{"compound": "rhombohedral YOF", "space_group": "R3̄m, no. 166", "system": "diffusion of the Be_Y-Va_Y complex, q=-4", "method": "DFT (r2SCAN)", "remark": "The guest and the vacancy have formal charges of one sign, so they may repel, and be kept together only by the definition; The lowest form's or the saddle's largest moves, in the smaller cell and then in HSE06, add up to over 0.8 Å, so HSE06's value is less sure", "barrier to migration along the (0 0 1) plane [eV]": 2.43, "three-dimensional diffusion barrier (upper limit) [eV]": 3.21}
{"compound": "Mg₄Te₃Se", "space_group": "P4̄m2, no. 115", "system": "(001) surface plane, terminated by a half-occupied layer of Mg, with Te, Mg, Te, Mg and Te beneath, from the bulk band edges", "method": "r²SCAN+rVV10", "E_vac − E_CBM [eV]": 4.50}
{"compound": "AgNb(PO4)2", "space_group": "C2/m", "system": "N on O's site, site 8j at 0.08 0.26 0.67", "method": "r²SCAN with HSE06 band edges", "remark": "further charges may be stable", "zero-phonon transition energy for electron capture by the q = 0 defect [eV]": 1.83, "reorganization energy for electron capture by the q = 0 defect [eV]": 0.84, "mean energy of the phonons coupled to electron capture by a center of charge 0 [meV]": 77, "classical NMP barrier (e⁻ capture, initial charge state 0) [eV]": 0.29, "free-to-bound emission peak (radiative electron capture, initial q = 0) [eV]": 0.99, "300 K emission peak width (FWHM) for capture of a CBM electron by the 0 charge state [eV]": 0.63}
{"compound": "Y₂ScN₃", "space_group": "Immm, no. 71", "system": "(010) surface plane, Y₂ScN₃-terminated, with Y₂ScN₃ beneath, from the bulk band edges", "method": "DFT (r2SCAN)", "E_vac − E_CBM [eV]": 2.92}
{"compound": "NbO2", "space_group": "P21/c", "system": "(100) surface, ending in O over Nb", "method": "DFT (r2SCAN)", "azimuthally averaged tensile surface stress [N/m]": 0.5}
{"compound": "Ba₃Si₂B₆O₁₆", "space_group": "P1̄, no. 2", "system": "(010) surface plane, Ba-terminated, with O beneath", "method": "DFT (r2SCAN)", "surface formation energy [J m-2]": 0.74}
{"compound": "In₆WO₁₂", "space_group": "R3̄, no. 148", "system": "Oᵢ", "method": "r²SCAN with HSE06 band edges", "(0/+) CTL above the VBM [eV]": 1.46, "(0/+) CTL below the CBM [eV]": 2.24, "(2-/0) CTL above the VBM [eV]": 2.28, "(2-/0) CTL below the CBM [eV]": 1.42}
{"compound": "Eu2Rh5B4", "space_group": "Fmmm", "system": "(010) surface, ending in Eu2Rh over 2 B", "method": "DFT (r2SCAN)", "work function Φ [eV]": 3.20}
{"compound": "hexagonal YInO₃", "space_group": "P6₃cm, no. 185", "system": "(213̄0) surface plane, terminated by a half-occupied layer of O, with 0.5 In (out of YInO), a half-occupied layer of O, YIn₀.₅O₂ (out of YInO₃) and YInO₃ beneath and, on the other side, terminated by In₀.₅O (out of YInO₃), with a half-occupied layer of O, YIn₀.₅O (out of YInO), a half-occupied layer of O and YInO₃ beneath", "method": "DFT (r2SCAN)", "mean specific surface energy [J m-2]": 1.15, "occupied surface-state level above the bulk VBM [eV]": 0.19, "directionally averaged mean tensile surface stress f [N/m]": 0.9}
{"compound": "LiSr₂(CN₂)Br₃", "space_group": "Fd3̄m, no. 227", "system": "Li_Sr", "method": "r²SCAN with HSE06 band edges", "remark": "further charges may be stable", "(-/0) CTL above the VBM [eV]": 1.12, "(-/0) CTL below the CBM [eV]": 4.11}
{"compound": "Sr₄Bi₂O", "space_group": "I4/mmm, no. 139", "system": "(101) surface plane, terminated by a half-occupied layer of SrO, with Sr beneath, from the bulk band edges", "method": "r²SCAN+rVV10", "E_vac − E_CBM [eV]": 1.39}
{"compound": "CsCl-type MnNi", "system": "neutral Va_Ni, in the nickel-rich limit", "method": "DFT (r2SCAN)", "defect formation energy [eV]": 1.10}
{"compound": "V₁.₅Fe₁.₅Se₄", "space_group": "C2/m, no. 12", "system": "random mixed crystal", "method": "DFT (r2SCAN)", "ΔH_f [eV per atom]": -0.66}
{"compound": "SrSn2Cl6·5H2O", "space_group": "C2/c", "system": "Sn on Sr's site, in equilibrium with the phases into which the crystal would decompose", "method": "r²SCAN+rVV10 with HSE06 band edges", "remark": "further charges may be stable", "defect formation energy with E_F halfway between the VBM and CBM [eV]": 0.52}
{"compound": "(La₀.₆₂₅Gd₀.₃₇₅)₂O₃", "space_group": "P3̄m1, no. 164", "system": "random mixed crystal", "method": "DFT (r2SCAN)", "volume [Å³/atom]": 15.6}
{"compound": "CaLaCu", "space_group": "I4mm, no. 107", "method": "r²SCAN+rVV10", "total magnetic moment per atom [μ_B/atom]": 0.16}